According to a calculation of effective masses (r²SCAN on HSE06's structure, without spin-orbit coupling), BiAsO4 (I41/amd) has an energy of the lowest opposite-spin conduction state above the conduction band minimum of 0.00 eV, an energy separation to the next conduction band at the CBM of 0.18 eV, a closest approach in energy of the top valence band to the next lower band around the VBM of 0.00 eV, a smallest principal effective mass of holes of 0.69 m_e, a mh* along the heaviest direction of 5.61 m_e and a depth of the highest opposite-spin valence state below the valence band maximum of 0.00 eV.
At the r²SCAN level, LaPd (Cmcm) shows a ΔEf of -0.84 eV per atom. In experiments on it, the formation enthalpy is -150 kJ/mol, or -0.79 eV/atom (298 K, high temperature calorimetry).
According to band alignment in G0W0 (on r²SCAN's bands), the (010) surface of Sr2AlHF6 (Pnma) has an IP (G0W0, most stable surface) of 8.12 eV and a one-shot GW electron affinity at the most stable facet of -0.36 eV.
At the GGA-PBEsol level, TaNi12Si3 (Im-3m) shows a net magnetization of 0.00 μ_B/atom.